Simulation summary

We ran rev-vdW-DF2 on AlH2(hfac) adsorbed on Al/Cu-terminated η2-CuAl(001) (axes b < c < a) (hfac: hexafluoroacetylacetonate) and found that its maximum Al-O bond length within the adsorbate is 1.97 angstrom, its maximum O-C bond length within the adsorbate is 1.45 angstrom, its largest C-C bond length inside the adsorbate is 1.52 angstrom and its maximum C-F bond length within the adsorbate is 1.37 angstrom.